We ran r²SCAN on the (01-15) surface plane of RhAl7Cu8O16 (space group R-3m, rhombohedral) (remark: may be polar) and found that its surface energy is 1.58 J/m².
When the (100) surface of SrCaO2 (space group I41/amd) is calculated with r²SCAN, the surface energy is 0.66 J/m².